First-principles data

[PBEsol] monoclinic TlTiPSe5 [C2/m] (remark: doubtful): CBM effective mass = 1.15 m_e
[PBEsol] LaCuGa3 [I4mm], neutral Ga vacancy (5-fold site), 25-atom cell, from the pure elements: E_f = 1.94 eV
[PET-OMAD-S (machine-learned potential)] trigonal Mg2Zn2S3Se [P3m1]: volume = 21.7 A^3/atom
[r2SCAN] monoclinic ordered CdSe0.4Te0.6 [Cm], Ag_Cd defect (site 3 of 5), 1 in 15: a = 7.782 Å, b = 4.496 Å, unit cell dimension c = 18.68 Å, mean distance between the dopant and its 4 nearest neighbours = 2.744 Å, change in average atomic volume = -0.873 %
[PBE] tetragonal ordered Pt2Si0.5Ge0.5 [I41/amd] (remark: doubtful: it includes the strain energy of another functional's geometry): ΔH_f = -0.54 eV per atom
[PBE] monoclinic GaB5Sb5As [Cm]: mixing energy relative to GaB5As6 and GaB5Sb6 in the Cm structure = 18.13 meV/atom
[PBEsol] rock-salt ZrN [Fm-3m], (110) surface, 11.3 Å film: vacuum work function = 2.84 eV; vs measured: ZrN (Fm-3m): work function 3.9 eV
[LDA] rhombohedral SnHfO3 [R-3], sheet, 1 layer: ionization potential (IP) = 5.70 eV
[PBE+D3] tetragonal ordered Mg0.25Zn0.75O [I-42m], Al_Zn defect (site 2 of 2), 1 in 12: substitutional energy = -2.49 eV
[PBEsol] rhombohedral AgInGe2O6 [R-3]: ΔH_f = -1.37 eV per atom
[PBEsol] TiNiSi4 [R-3m]: mean density of states in a window of roughly ±0.2 eV centred on E_F = 0.344 states/eV per atom
[PBEsol] PtCoO2 [R-3m], (11-20) surface, 8.4 Å film: mean density of states in a window of roughly ±0.2 eV centred on E_F = 0.485 states/eV per atom